1. TmAsS (space group Pnma): r2SCAN (remark: 4f levels left out) computed E_gap 0.00 eV
2. Al₂Sr (space group I4₁/amd), compare: structure: BEEF-vdW against the same structure BEEF-vdW excess energy over the more stable structure reported for the trial 62 meV atom⁻¹
3. Pb5CuF12 (space group C2/m): r2SCAN volume per atom 16.6 A^3/atom
4. MoNpB₄ (space group Cmmm): r2SCAN net magnetization 0.00 μB/atom
5. gallium(III) sulfide (space group C2/m): HSE06 computed E_g^dir 1.64 eV [measured: Ga2S3 (Cc): band gap = 3.2 eV]
6. Hg3Mn2Se3 (space group P-3m1): r2SCAN+rVV10 net magnetization 0.00 μB/atom
7. δ-aluminium oxyhydroxide (space group Pmn2₁): r2SCAN D_calc 3.54 g/cm³, energy above the lowest-energy combination of other phases 26 meV atom⁻¹ [measured: density = 3.533 g/cm³ (δ)]
8. Na4SnSe4 (space group P-42m): r2SCAN+rVV10 D_calc 3.15 g/cm³, atomisation energy per atom 3.07 eV/atom [measured: Na4SnSe4 (tetragonal): density = 3.61 g/cm³ (single crystal, calculated from X-ray cell)]